Calculated properties

The etch step (*Si)SiF3 + HF(g) + NH3(g) → *SiH + NH3(g) + SiF4(g) (HF breaking the last Si-Si back bond, with NH3 as the proton's relay; once the site has reacted with 2 HF) on H-terminated Si(110) (one H per surface Si atom) (periodic slab with a lateral area of 1.25 nm²) was studied in HSE06-D3(BJ)//r²SCAN+rVV10 with a ωB97M-V cluster correction (remark: r2SCAN+rVV10 missed its lab check on barriers; may include the relief of strain in an etched pit), where its reverse barrier (from the adsorbed products) equals 2.69 eV.